intermetallic Fe6PtPdIr2 [#99]
functional: PBEsol
remark: not the ground state
crystallographic density Dx: 13.52 g cm⁻³
average nearest-neighbor distance: 2.544 Å
cell parameter a: 2.684 Å
c-axis lattice parameter: 17.40 Å
average of the 12 shortest interatomic distances from the Ir site: 2.621 Å

Hf3Cr2In3 [Immm], spins alternating (110) planes
functional: PBEsol
net magnetic moment μ: 0.00 Bohr magnetons per atom

K2AgCuTe2 (potassium silver copper telluride) [#187]
functional: AM05
calculated smallest valence-to-conduction band gap at the same k-point: 0.635 eV

MgLa3N (magnesium lanthanum nitride) [#47], (010) plane strained biaxially by -1%
functional: HSE12s
calculated band gap Eg: 0.00 eV

UPd2Ge2 [I4/mmm]
functional: PBEsol
cell parameter a: 4.086 Å
c-axis lattice parameter: 10.49 Å
crystallographic density Dx: 11.31 g cm⁻³
average nearest-neighbor distance: 2.578 Å
measured: a = 4.2, c = 10.23 Å (ThCr2Si2 type)

CdSc2SnO6 (cadmium scandium tin oxide) [#146], cell parameters taken from MgSc2SnO6
functional: r²SCAN
Hill shear modulus: 71.32 GPa
modulus of elasticity (Hill average): 194.0 GPa
elastic constant C11: 358.2 GPa
elastic constant C12: 222.4 GPa
elastic constant C13: 171.9 GPa

beta-Pu2O3, +3.6% axial strain along [11-20] at fixed cross-section
functional: MACE-MPA-0 (machine-learned potential)
energy relative to the unstrained structure: 11.45 meV atom⁻¹
uniaxial stress (+ tensile, − compressive): 6.664 GPa

Hf5ZrC2 (hafnium zirconium carbide) [#5]
functional: SevenNet-0 (machine-learned potential)
Hill shear modulus: 28.84 GPa
modulus of elasticity (Hill average): 77.13 GPa
Poisson's ratio (Hill): 0.337
aggregate compressional wave velocity VP: 3.258 km/s
vt (polycrystal): 1.615 km/s
Debye temperature derived from elastic moduli: 202.5 K